Simulation summary

## B2 InPd, +1.6% uniaxial strain along [110]
mBEEF results
volume: 17.3 Å³ per atom

## Pb2Hg2Se3Te [R3m]
HSE06 hybrid DFT results
calculated band gap: 0.77 eV

## ordered In0.25Ga0.75Se0.875S0.125 [P3m1, no. 156]
r²SCAN-L results
electron effective mass: 0.17 electron masses

## ordered NaSn0.5Ge0.5Cl3 [R3, no. 146], -1.5% uniaxial strain along [1-100], other dimensions held
HSE06 hybrid DFT results
calculated smallest direct gap: 4.649 eV

## intermetallic WTi5 [R32, no. 155]
DFT (PBEsol) results
remark: without LO-TO splitting
highest zone-center phonon: 303 cm⁻¹

## francium yttrium selenide (FrYSe2) [R-3m, no. 166]
DFT (PBEsol) results
electron effective mass: 0.44 electron masses

## MnSi2 [P4/mmm]
DFT-LDA results
elastic constant C13: 122.2 GPa
elastic constant C33: 430.7 GPa
elastic constant C44: 121.7 GPa
largest spin moment on one atom: 0.003 μB
Poisson's ratio (Hill average): 0.252
longitudinal speed of sound in a polycrystal: 8.441 km/s

## titanium chromium nitride (TiCrN2) [P4/mmm, no. 123]
MACE-MPA-0 (machine-learned potential) results
highest zone-centre vibration of the computed cell: 418.9 cm⁻¹

## ordered Mg0.25Cd0.75Se [R3m, no. 160], on the lattice of MgCd3S4
r2SCAN meta-GGA results
mean distance to the nearest neighbour: 2.511 Å
mean distance from the Se site to its 4 nearest neighbours: 2.523 Å

## C5Si3W2 [R3m, no. 160]
r2SCAN meta-GGA results
lattice constant a: 3.104 Å
lattice constant c: 40.62 Å
density: 7.526 g/cm³
mean distance to the nearest neighbour: 1.927 Å

## strontium gallium oxide (Sr3GaO) [Pm-3m, no. 221]
HSE06 hybrid DFT results
remark: without LO-TO splitting
highest zone-center phonon: 236 cm⁻¹

## barium tantalum tin oxide (Ba2TaSnO6) [P4/mmm, no. 123], +0.75% uniaxial strain along [110]
r²SCAN+SOC results
density of states within about 0.2 eV of the Fermi level: 0.102 states/eV per atom
energy relative to the unstrained cell: 0.560 meV/atom
uniaxial stress, positive in tension: 1.646 GPa